{"formula": "FeCo5Ni12", "sg": "Cmmm", "xc": "GGA-PBEsol", "total magnetic moment per atom [μB/atom]": 1.04}
{"formula": "Ba2LaRuS6", "sg": "Fm-3m", "xc": "r²SCAN", "remark": "not the ground state", "total magnetic moment per atom [μB/atom]": 0.30}
{"formula": "MnB4", "case": "slab cut parallel to the (010) plane, about 11 Å thick", "xc": "HISS", "remark": "doubtful", "total magnetic moment per atom [μB/atom]": 0.25}
{"formula": "Co3PdNi2", "sg": "P4/mmm", "case": "(101) facet, 7.3 Å film", "xc": "HSE", "total magnetic moment per atom [μB/atom]": 1.35}
{"formula": "RuCoNi2", "sg": "P-6m2", "case": "(11-20) surface, 7.6 Å film", "xc": "WC", "total magnetic moment per atom [μB/atom]": 0.78}
{"formula": "VRhAs", "case": "(100) film, about 12 Å thick, with Sb for the outermost As", "xc": "r²SCAN", "remark": "doubtful", "total magnetic moment per atom [μB/atom]": 0.12}
{"formula": "La2MnGaO6", "sg": "R-3", "xc": "v2-sregTM", "total magnetic moment per atom [μB/atom]": 0.40}
{"formula": "Mn2Co4Ga2C", "case": "slab cut parallel to the (101) plane, about 8 Å thick (on the ordered crystal's own axes)", "xc": "GGA-PBEsol", "total magnetic moment per atom [μB/atom]": 0.91}